First-principles data

[GGA-PBE] BaBi2F8 [No. 1]: magnetic moment = 0.00 Bohr magnetons per atom
[GGA-PBE] K2PdO3 [C2/m], no spin: V/N = 14.6 Å3/atom
[r²SCAN] CaPd2Cd [No. 65], NM calculation: heat of formation = -0.59 eV per atom
[r2SCAN+D4] PtICl [No. 7]: magnetic moment = 0.00 Bohr magnetons per atom